Calculated properties

tetragonal (P42/nmc) ZrO<sub>2</sub> co-doped with 12.5 at.% Ga and 12.5 at.% Nb (cation basis), zero stress, one Zr<sub>24</sub>Ga<sub>4</sub>Nb<sub>4</sub>O<sub>64</sub> special quasirandom structure (SQS) by r²SCAN+rVV10 (remark: not checked against measurements; the tetragonal cell is distorted, and is tetragonal only on average) -> min(a<sub>pc</sub>, b<sub>pc</sub>, c<sub>pc</sub>) 5.033 Å, median of the three pseudocubic lattice parameters 5.039 Å, longest pseudocubic lattice constant 5.260 Å
non-polar orthorhombic (Pbcn) HfO2 with Ca on 3.12% of the cation sites, compensating vacancies on 1.56% of the O sites and uncompensated vacancies on 1.56% of the O sites, zero stress, one Hf<sub>31</sub>CaO<sub>62</sub> special quasirandom structure (SQS) by r²SCAN+rVV10 (remark: not checked against measurements) -> min(a<sub>pc</sub>, b<sub>pc</sub>, c<sub>pc</sub>) 4.923 Å, median of the three pseudocubic lattice parameters 5.198 Å, longest pseudocubic lattice constant 5.679 Å
tetragonal (P42/nmc) Hf0.5Zr0.5O2 with Ti on 6.25% of the cation sites, stress-free, one quasi-random Hf15Zr15Ti2O64 cell by HSE (remark: not checked against measurements; the tetragonal cell is distorted, and is tetragonal only on average) -> min(a<sub>pc</sub>, b<sub>pc</sub>, c<sub>pc</sub>) 5.063 Å, median of the three pseudocubic lattice parameters 5.065 Å, longest pseudocubic lattice constant 5.215 Å
Y-doped polar orthorhombic ZrO<sub>2</sub> (Pca2₁) with Y on 6.25% of cation sites and charge-compensating vacancies on 1.56% of O sites, epitaxial constraint: polar phase (001), biaxial strain +1%, orientation of lowest energy for this phase, 1 SQS, Zr<sub>30</sub>Y<sub>2</sub>O<sub>63</sub> by DFT-LDA (remark: not checked against measurements) -> min(a<sub>pc</sub>, b<sub>pc</sub>, c<sub>pc</sub>) 5.003 Å, median of the three pseudocubic lattice parameters 5.082 Å, longest pseudocubic lattice constant 5.273 Å
tetragonal P42/nmc ZrO<sub>2</sub> with Al substituting 6.25% of the cation sites and charge-compensating vacancies on 1.56% of the O sites, zero stress, one Zr<sub>30</sub>Al<sub>2</sub>O<sub>63</sub> special quasirandom structure (SQS) by GGA-PBEsol (remark: not checked against measurements) -> min(a<sub>pc</sub>, b<sub>pc</sub>, c<sub>pc</sub>) 5.053 Å, median of the three pseudocubic lattice parameters 5.053 Å, longest pseudocubic lattice constant 5.170 Å
tetragonal P42/nmc Hf<sub>0.5</sub>Zr<sub>0.5</sub>O<sub>2</sub> with Ca substituting 3.12% of the cation sites and charge-compensating vacancies on 1.56% of the O sites, epitaxial constraint: polar phase (001), biaxial strain 0%, orientation of lowest energy for this phase, 1 SQS, Zr<sub>16</sub>Hf<sub>15</sub>CaO<sub>63</sub> by GGA-PBEsol (remark: not checked against measurements) -> min(a<sub>pc</sub>, b<sub>pc</sub>, c<sub>pc</sub>) 5.039 Å, median of the three pseudocubic lattice parameters 5.063 Å, longest pseudocubic lattice constant 5.245 Å
Y,Ce-codoped t-Hf<sub>0.5</sub>Zr<sub>0.5</sub>O<sub>2</sub> (P42/nmc) with 6.25% Y and 3.12% Ce on the cation sublattice and 1.56% of O sites vacant for charge compensation, zero stress, one Zr<sub>15</sub>Hf<sub>14</sub>Y<sub>2</sub>CeO<sub>63</sub> special quasirandom structure (SQS) by DFT-LDA -> min(a<sub>pc</sub>, b<sub>pc</sub>, c<sub>pc</sub>) 5.047 Å, median of the three pseudocubic lattice parameters 5.063 Å, longest pseudocubic lattice constant 5.094 Å
yttrium-doped monoclinic Hf<sub>0.5</sub>Zr<sub>0.5</sub>O<sub>2</sub>, S.G. P21/c, 6.25% cation-site doping, O-site vacancies 1.56% compensating and 3.12% uncompensated, zero stress, one Hf<sub>15</sub>Zr<sub>15</sub>Y<sub>2</sub>O<sub>61</sub> special quasirandom structure (SQS) by r²SCAN (remark: not checked against measurements; an electronic state is unsure) -> min(a<sub>pc</sub>, b<sub>pc</sub>, c<sub>pc</sub>) 5.160 Å, median of the three pseudocubic lattice parameters 5.207 Å, longest pseudocubic lattice constant 5.326 Å
gadolinium and gallium co-doped monoclinic Hf<sub>0.5</sub>Zr<sub>0.5</sub>O<sub>2</sub> (P21/c) on 3.12% and 3.12% of cation sites respectively, with 1.56% of O sites vacant for charge compensation, zero stress, one Hf<sub>15</sub>Zr<sub>15</sub>GdGaO<sub>63</sub> special quasirandom structure (SQS) by HSE (remark: not checked against measurements) -> min(a<sub>pc</sub>, b<sub>pc</sub>, c<sub>pc</sub>) 5.150 Å, median of the three pseudocubic lattice parameters 5.185 Å, longest pseudocubic lattice constant 5.325 Å
monoclinic P21/c ZrO<sub>2</sub> with 6.25% cation-site Ga doping and 1.56% of O sites vacant for charge compensation, epitaxial constraint: polar phase (001), biaxial strain -1%, orientation of lowest energy for this phase, 1 SQS, Zr<sub>30</sub>Ga<sub>2</sub>O<sub>63</sub> by r²SCAN+rVV10 (remark: not checked against measurements) -> min(a<sub>pc</sub>, b<sub>pc</sub>, c<sub>pc</sub>) 5.000 Å, median of the three pseudocubic lattice parameters 5.208 Å, longest pseudocubic lattice constant 5.322 Å
tetragonal (P42/nmc) Hf0.75Zr0.25O2 with Al on 12.5% of the cation sites and compensating vacancies on 3.12% of the O sites, stress-free, one quasi-random Hf21Zr7Al4O62 cell by r²SCAN+rVV10 (remark: not checked against measurements; the tetragonal cell is distorted, and is tetragonal only on average) -> min(a<sub>pc</sub>, b<sub>pc</sub>, c<sub>pc</sub>) 5.036 Å, median of the three pseudocubic lattice parameters 5.043 Å, longest pseudocubic lattice constant 5.165 Å
tetragonal (P42/nmc) HfO<sub>2</sub> co-doped with 6.25 at.% Al and 6.25 at.% Ta (cation basis), epitaxial constraint: polar phase (001), biaxial strain +2%, orientation of lowest energy for this phase, 1 SQS, Hf<sub>28</sub>Al<sub>2</sub>Ta<sub>2</sub>O<sub>64</sub> by DFT-LDA (remark: not checked against measurements; the tetragonal cell is distorted, and is tetragonal only on average) -> min(a<sub>pc</sub>, b<sub>pc</sub>, c<sub>pc</sub>) 4.968 Å, median of the three pseudocubic lattice parameters 5.040 Å, longest pseudocubic lattice constant 5.282 Å
Ge:ZrO<sub>2</sub>, monoclinic P21/c, with Ge on 3.12% of cation sites and uncompensated V_O on 1.56% of O sites, zero stress, one Zr<sub>31</sub>GeO<sub>63</sub> special quasirandom structure (SQS) by GGA-PBEsol (remark: not checked against measurements) -> min(a<sub>pc</sub>, b<sub>pc</sub>, c<sub>pc</sub>) 5.125 Å, median of the three pseudocubic lattice parameters 5.218 Å, longest pseudocubic lattice constant 5.300 Å
tetragonal (P42/nmc) ZrO<sub>2</sub> co-doped with 3.12 at.% Gd and 3.12 at.% Ta (cation basis), zero stress, one Zr<sub>30</sub>GdTaO<sub>64</sub> special quasirandom structure (SQS) by r²SCAN+rVV10 (remark: not checked against measurements) -> min(a<sub>pc</sub>, b<sub>pc</sub>, c<sub>pc</sub>) 5.087 Å, median of the three pseudocubic lattice parameters 5.092 Å, longest pseudocubic lattice constant 5.210 Å
tetragonal polymorph of ZrO<sub>2</sub> (P42/nmc) with silicon replacing 6.25% of the host cations, epitaxial constraint: polar phase (001), biaxial strain -2%, orientation of lowest energy for this phase, 1 SQS, Zr<sub>30</sub>Si<sub>2</sub>O<sub>64</sub> by r²SCAN (remark: not checked against measurements) -> min(a<sub>pc</sub>, b<sub>pc</sub>, c<sub>pc</sub>) 4.958 Å, median of the three pseudocubic lattice parameters 5.119 Å, longest pseudocubic lattice constant 5.222 Å
tetragonal P42/nmc HfO<sub>2</sub> with Sm substituting 18.8% of the cation sites and charge-compensating vacancies on 4.69% of the O sites, zero stress, one Hf<sub>26</sub>Sm<sub>6</sub>O<sub>61</sub> special quasirandom structure (SQS) by HSE (remark: not checked against measurements; the tetragonal cell is distorted, and is tetragonal only on average; nearer to cubic than to tetragonal) -> min(a<sub>pc</sub>, b<sub>pc</sub>, c<sub>pc</sub>) 5.150 Å, median of the three pseudocubic lattice parameters 5.160 Å, longest pseudocubic lattice constant 5.175 Å